| Compound | Space group | System | Theory | Result |
|---|---|---|---|---|
| CuIr$_{5}$ | #123 | - | PET-OMAD-S (machine-learned potential) | elastic constant C44 200.5 GPa; Poisson's ratio (Hill average) 0.239; longitudinal speed of sound in a polycrystal 5.221 km/s; transverse speed of sound in a polycrystal 3.058 km/s; elastic Debye temperature 421.7 K |
| ScNaSe$_{2}$ | #156 | on the lattice of CuScSe2 | PBEsol | elastic constant C44 -84.53 GPa |
| Au$_{2}$FeMn$_{5}$N$_{2}$ | #139 | - | PET-OMat-S (machine-learned potential) | elastic constant C44 53.63 GPa; Poisson's ratio (Hill average) 0.319; longitudinal speed of sound in a polycrystal 4.601 km/s; transverse speed of sound in a polycrystal 2.374 km/s; elastic Debye temperature 341.6 K |
| Ti2Ag3 | I4/mmm | - | HSE06 | elastic constant C44 53.17 GPa; largest spin moment on one atom 1.011 μB |
| NiPtCuAl5 | P4mm | - | PET-OMat-S (machine-learned potential) | elastic constant C44 24.78 GPa; Poisson's ratio (Hill average) 0.389; longitudinal speed of sound in a polycrystal 4.818 km/s; transverse speed of sound in a polycrystal 2.055 km/s; elastic Debye temperature 285.9 K |
| MoPd4 | I4/m | - | MACE-MPA-0 (machine-learned potential) | elastic constant C44 113.0 GPa; Poisson's ratio (Hill average) 0.321; longitudinal speed of sound in a polycrystal 5.132 km/s; transverse speed of sound in a polycrystal 2.637 km/s; elastic Debye temperature 354.3 K |
| In$_{2}$YNaCl$_{6}$ | #146 | - | PET-OMat-S (machine-learned potential) | elastic constant C44 6.01 GPa; Poisson's ratio (Hill average) 0.327; longitudinal speed of sound in a polycrystal 2.680 km/s; transverse speed of sound in a polycrystal 1.360 km/s; elastic Debye temperature 144.4 K |
| InNiTlF$_{6}$ | #149 | on the lattice of TlNiGaF6 | PBEsol | elastic constant C44 16.85 GPa; largest spin moment on one atom 1.673 μB; Poisson's ratio (Hill average) 0.400; longitudinal speed of sound in a polycrystal 3.467 km/s; transverse speed of sound in a polycrystal 1.417 km/s; elastic Debye temperature 190.0 K |
| Al$_{5}$Cu$_{3}$NiRu | #99 | - | MACE-MPA-0 (machine-learned potential) | elastic constant C44 86.51 GPa; Poisson's ratio (Hill average) 0.307; longitudinal speed of sound in a polycrystal 6.132 km/s; transverse speed of sound in a polycrystal 3.238 km/s; elastic Debye temperature 458.1 K |
| Zr6CrSb2 | P-62m | - | PET-OMat-S (machine-learned potential) | elastic constant C44 62.01 GPa; Poisson's ratio (Hill average) 0.304; longitudinal speed of sound in a polycrystal 4.780 km/s; transverse speed of sound in a polycrystal 2.537 km/s; elastic Debye temperature 302.9 K |
| Pd$_{5}$Pt$_{2}$Co | #139 | - | MACE-MPA-0 (machine-learned potential) | elastic constant C44 91.55 GPa; Poisson's ratio (Hill average) 0.341; longitudinal speed of sound in a polycrystal 4.493 km/s; transverse speed of sound in a polycrystal 2.205 km/s; elastic Debye temperature 298.9 K |
| Mg$_{2}$Cd$_{6}$Se$_{5}$Te$_{3}$ | #156 | - | PET-OMAD-S (machine-learned potential) | elastic constant C44 11.78 GPa; Poisson's ratio (Hill average) 0.362; longitudinal speed of sound in a polycrystal 3.453 km/s; transverse speed of sound in a polycrystal 1.604 km/s; elastic Debye temperature 173.2 K |